[HSE06] 2H-WSe₂, N–Ta defect pair (NSe–TaW), 2H polytype, lattice fixed to experiment, defect charge 0, point group Cs: mean distance from N to 2 W neighbours (for the defect's N) = 1.983 Å